elementary step C2H4_ad → 2 CH2_ad on Al-terminated RuAl(100)
functional: r²SCAN+rVV10//rev-vdW-DF2
remark: not checked against measurements
reaction energy (each species adsorbed separately): 0.88 eV

loss of one Cl atom from adsorbed CH3Cl to the surface, forming CH3* and Cl*, on Al-terminated Al3Ta(110)
functional: rev-vdW-DF2
remark: not checked against measurements
reaction energy (each species adsorbed separately): -1.78 eV

orthorhombic PdGe (palladium germanide) (space group Pnma, No. 62), slip by [010] on (101), 1.60 Å gap between the atomic planes sheared past each other, unit cell with b < a < c
functional: r²SCAN
slip vector length: 3.563 Å

amorphous multicomponent oxide with In, Ga and Zn cations in a mole ratio of 3:2:1, In atom (neighbours O at 2.01, 2.14, 2.20 and 2.22 Å; H at 1.85 Å; nearest metal Ga at 2.86 Å; 1.85 Å from the defect) at an O vacancy holding one H (charge +1; as H on metal; the missing O was bonded to 3 In and 1 Ga; nearest metals In at 1.9 Å, In at 2.2 Å, In at 2.6 Å, Ga at 2.7 Å and In at 3.8 Å)
functional: r²SCAN
remark: such values missed their lab check, which had only other elements; a learned potential made the glass
quadrupole coupling C_Q of ¹¹⁵In: 144 MHz
field-gradient asymmetry η: 0.61

clean Ru(0001), reaction [C2H5O]* + Hf(MeCp)2Me(OMe) → Me* + [C2H5O]Hf(MeCp)2(OMe) (Hf(MeCp)2Me(OMe) = methoxo(methyl)bis(methylcyclopentadienyl)hafnium) at a full inhibitor layer of ethanol (bound by EtOH → C2H5O* + ½ H2; 5.7 per nm²), surface cell area 1.57 nm², p = 10 Pa
functional: transition-state theory on r²SCAN+rVV10
remark: not checked against measurements; an unconfirmed saddle; the separated products may be too high; with estimated vibrations
log10 of the net rate per site in s⁻¹, ignoring competing reactions (150 °C): -18.6
log10 of the net rate per site in s⁻¹, ignoring competing reactions (250 °C): -15.9
log10 of the net rate per site in s⁻¹, ignoring competing reactions (350 °C): -14.0

D513 Ni2Al3(11-20) / 7.4 O atoms per nm² / D513 Ni2Al3(11-20) junction, lower layer first, close-packed rows parallel
functional: r²SCAN
remark: an idealized interface; a lower structure may exist
mean Bader charge of the interlayer's O atoms: -1.79 e
shortest O-Al distance: 1.77 Å
shortest O-Ni distance: 3.04 Å

(101) surface of α-cristobalite SiO2 with a single-silanol density of 4.9 nm⁻², Hf atom (in Cl3H2HfO3Zr; bonded to 3 O, and to 2 O of the surface) of the adsorbed product of the step Hf-O-H* + ZrCl4 → Hf-O-ZrCl3* + HCl (earlier: HfCl4 binds at O-H and loses Cl as HCl, then H2O replaces the grafted group's Cl with OH, releasing HCl (three times)), coverage = 0.61/nm2
functional: HSE06 ΔSCF on r²SCAN+rVV10 geometries
remark: its lab check passed, but had no case like this; its calibration, in a metal, may not carry over; the product may have lower forms; less sure for a transition metal in a compound
core-level Hf 4f7/2 binding energy (from the vacuum level of the adsorbate-free surface, calibrated to one measured line): 23.14 eV

a-In-Zn-O (cation ratio In:Zn = 2:1), Zn atom (bonded to 4 O; to 5 O without the defect; 3.32 Å from the defect) at an O vacancy holding one H (charge +1; as H on metal; the missing O was bonded to 3 In and 1 Zn; nearest metals Zn at 2.2 Å, In at 2.2 Å, In at 2.3 Å, In at 2.3 Å and Zn at 3.4 Å)
functional: HSE06 on r²SCAN geometries
remark: such values missed their lab check; a learned potential made the glass; the sign means little, as η is near 1
quadrupole coupling C_Q of ⁶⁷Zn: 14.9 MHz

gaseous SnH3Br, name: bromotrihydridotin
functional: binary-encounter-Bethe (BEB) theory on Hartree-Fock orbitals with an ωB97M-V threshold
remark: not checked against measurements
total electron-impact ionization cross section at 12 eV: 0.553 Å²
total electron-impact ionization cross section at 15 eV: 2.15 Å²
total electron-impact ionization cross section at 20 eV: 4.69 Å²
total electron-impact ionization cross section at 30 eV: 7.67 Å²
total electron-impact ionization cross section at 50 eV: 9.39 Å²
total electron-impact ionization cross section at 70 eV: 9.33 Å²

amorphous multicomponent oxide with In, Ga and Zn cations in a mole ratio of 1:1:4, Zn atom (bonded to 4 O; 3.08 Å from the defect) at an O vacancy holding two H (charge 0; as two H on metals; the missing O was bonded to 4 Zn; nearest metals Zn at 1.9 Å, Zn at 2.0 Å, Zn at 2.1 Å, Zn at 2.1 Å and Zn at 3.7 Å)
functional: HSE06 on r²SCAN geometries
remark: such values missed their lab check; a learned potential made the glass; includes a lasting rearrangement of the glass
quadrupole coupling C_Q of ⁶⁷Zn: 14.8 MHz

Si-doped polar orthorhombic (Pca2_1) HfO2 with Si on 6.25% of cation sites, the dopants filling adjacent cation planes normal to the polar phase's c axis in turn, relaxed lattice, Hf30Si2O64 simulation cell
functional: GGA-PBEsol
remark: not checked against measurements
lattice constant a: 5.256 Å
lattice constant b: 5.004 Å
lattice constant c: 5.029 Å

added Mg atom in organosilicate glass (SiCOH), methyl-to-silicon ratio 2:3, total charge +2, EF halfway between the band edges, sample mean over cells with the metal at each cell's lowest-energy site
functional: PBEsol on r²SCAN geometries
remark: not checked against measurements; the glass is a bond-switching model
solution energy (against bulk Mg): 0.46 eV
solution energy (against a free Mg atom): -1.26 eV

4H-SiC, Ga on the C site (Ga_{C}), 4H, hex. C site, net charge -1, 1E+20 defects/cc, excl. free-carrier scattering
functional: PBEsol (partly with r²SCAN force constants) + T-matrix and Boltzmann transport
remark: the same calculation in r2SCAN missed its lab check on dopants that give free carriers; the defect's scattering is probably a little low
lattice thermal conductivity at 300 K (perpendicular to c): 166 W/(m K)
lattice thermal conductivity at 300 K (along c): 150 W/(m K)

third transition state in the aqueous cleavage of the Si-O bond of SiF3-OSiH3 (a cluster model of SiO2) by two HF, 3 further explicit waters, etchant at 1 mol/L, its parts already together, associative path; at this point: Si-O breaks and H transfer
functional: ωB97M-V/SMD//B3LYP-D4
Si-O Wiberg bond order (bond to the leaving group): 0.12
intrinsic atomic orbital charge on the central Si: 2.06 e
intrinsic atomic orbital charge on the leaving O: -0.84 e

anion fragmentation (W(PF3)2⁻ → W(PF3) + PF3⁻, gas phase)
functional: ωB97M-V//ωB97X-D3(BJ)
remark: not checked against measurements; a ground state's spin is unsure
dissociation energy at 0 K: 4.00 eV

amorphous Al2O3 with a surface OH density of 7.2 nm⁻², Ti atom (bonded to 4 I, and to 2 O of the surface) of intact adsorbed TiI4, coverage = 0.90/nm2
functional: PBEsol ΔSCF on r²SCAN+rVV10 geometries
remark: not checked against measurements; one small patch, and a learned potential made the glass; the surface is metastable, as it has a lower form; partly dissociated, with a bond stretched by over 18%; a bond of the surface opens; less sure for a transition metal in a compound
core-level Ti 2p3/2 binding-energy shift (relative to Ti bonded to 4 I in gaseous titanium tetraiodide): -1.15 eV